With r²SCAN+rVV10, we obtain for AlN(0001) carrying 0.75 F per outermost Al atom, with 6.0 N/nm² each replaced by 3 F (1.00 nm² slab cell) (remark: a rebuilt layer, which a real surface needn't reach; the polar slab has an unscreened field) an initial mean Bader charge on lifted surface Al with 2 bonds to added F of 2.52 e and a mean Bader charge on the modified surface, lifted Al bonded to 2 added F of 2.64 e. Calculations on the reaction Si2H6 → SiH3* + SiH3* (dissociative adsorption) on bare Cu(111) facet (in-plane supercell area 0.88 nm²) with r²SCAN+rVV10 (remark: this method missed its lab check on barriers; the saddle may be that of another motion) yield an activation barrier relative to the adsorbed state of 0.09 eV, a relative energy of the transition state (zero = separated reactants) of -1.41 eV, a reverse barrier of 0.03 eV and an energetic span of the reaction path (largest rise from any state to a later one) of 0.09 eV.